{"formula": "interstitial-type Zn defect near the boundary of non-crystalline HfO2 on non-crystalline In3GaZn2O8", "case": "2.7 Å into the amorphous In3GaZn2O8 from interface 2, bonded to 4 O at charge +2", "xc": "HISS", "remark": "one site in one model; shallow levels aren't counted", "stable charge across the gap of amorphous In3GaZn2O8 [e]": 2}